{"formula": "SbSe6Sn2", "sg": "C2/m, #12", "xc": "r²SCAN+rVV10", "total DOS at the Fermi energy calculated with SOC [per eV per atom]": 0.20}
{"formula": "Ra5Al5Pb", "sg": "P-6m2", "xc": "r2SCAN", "total DOS at the Fermi energy calculated with SOC [per eV per atom]": 0.38}
{"formula": "MoPtTi2", "sg": "P4/mmm, #123", "xc": "r2SCAN", "total DOS at the Fermi energy calculated with SOC [per eV per atom]": 0.51}
{"formula": "O6P2Sb", "sg": "Cmcm, #63", "xc": "r2SCAN", "total DOS at the Fermi energy calculated with SOC [per eV per atom]": 0.05}